Calculated properties

Nb3B2 (No. 127), T/K = 600 by DFT (r2SCAN) -> cubic anharmonic force as a percentage of the harmonic force at classical thermal displacements 13, four-phonon percentage of the total scattering rate of heat-carrying phonons 15, tunnelling contribution as a percentage of thermal conductivity 0.00
Ba3CaSn2O6 (No. 164), holes by HSE06 + SOC -> 600 K Seebeck coefficient when doped to 1e+18 carriers per cubic centimeter 557 uV/K, 600 K Seebeck coefficient when doped to 1e+19 carriers per cubic centimeter 360 uV/K, 600 K Seebeck coefficient when doped to 1e+20 carriers per cubic centimeter 177 uV/K, 600 K Seebeck coefficient when doped to 1e+21 carriers per cubic centimeter 54 uV/K
Zn2SnSiAs4 (No. 121), holes by HSE06 + SOC -> 300 K Seebeck coefficient when doped to 1e+18 carriers per cubic centimeter 378 uV/K, 300 K Seebeck coefficient when doped to 1e+19 carriers per cubic centimeter 217 uV/K, 300 K Seebeck coefficient when doped to 1e+20 carriers per cubic centimeter 105 uV/K, 300 K Seebeck coefficient when doped to 1e+21 carriers per cubic centimeter 39 uV/K
ErPtSb (No. 216) by DFT (r2SCAN) -> average longitudinal optical (LO) phonon energy 17 meV